First-principles data

optB88-vdW gives Hf2SnSe6 (space group P-3m1) a lowest optical phonon at the zone centre (negative if imaginary) of 16.84 cm⁻¹. r2SCAN predicts that CoAu2CuSn2 (space group Immm) (+1.5% uniaxial strain along [100]) (remark: not the ground state; doubtful) has a lowest optical phonon at the zone centre (negative if imaginary) of 44.98 cm⁻¹. PBEsol gives SnSi2 (space group I-4m2) (remark: without LO-TO splitting) a highest zone-center phonon of 434 cm⁻¹. r2SCAN predicts that ScZrRh6 (space group P4/mmm) has a lattice constant a of 5.537 Å, a lattice constant c of 3.911 Å, a density of 10.44 g/cm³ and a mean distance to the nearest neighbour of 2.760 Å. HSE06 gives LaYPd2 (space group Amm2) a calculated band gap of 0.00 eV. r²SCAN+D3(BJ) gives BeMg3O4 (space group I-42m) a lowest optical phonon at the zone centre (negative if imaginary) of 281.7 cm⁻¹, a mean electronic relative permittivity of 2.897, a long-wavelength refractive index (mean over directions) of 1.702 and a birefringence (extraordinary less ordinary index) of 0.011. MACE-MPA-0 (machine-learned potential) predicts that YAsO3 (space group R3m) has an elastic constant C44 of 18.09 GPa, a Poisson's ratio (Hill average) of 0.361, a longitudinal speed of sound in a polycrystal of 5.049 km/s, a transverse speed of sound in a polycrystal of 2.352 km/s and an elastic Debye temperature of 301.1 K. HSEsol predicts that Sc2AlN3 (space group P2/m) has a calculated smallest direct gap of 1.334 eV.